We ran GGA-PBEsol on Ni3Se2 (space group Cmcm) (on the lattice of Ni3Te2) and found that its calculated E$_{g}$ is 0.00 eV. We ran PET-MAD-S 1.6 (machine-learned potential) on cubic VRbN$_{2}$ (space group Fd-3m, no. 227) and found that its lowest zone-center optical phonon frequency (negative if imaginary) is -129.5 1/cm.